At the SevenNet-0+D3(BJ) (machine-learned potential) level, β-InSe shows an atomic volume of 29.8 Å³/atom. At the PET-OMAD-S (machine-learned potential) level, IrNiSi₂ (space group Pmn2₁) ((001) in-plane biaxial strain of -1.5%) shows an atomic volume of 12.9 Å³/atom.